DFT results

NiSi (No. 62), MnP-type, b < a < c, equibiaxial tensile strain in the (010) plane, relaxed along the plane normal
functional: r2SCAN
smallest Si-Si separation at the first maximum of stress, counted over the strain-free crystal's neighbours: 2.63 Å
longest Si-Si distance among the unstrained crystal's neighbours, at the first peak of stress: 2.63 Å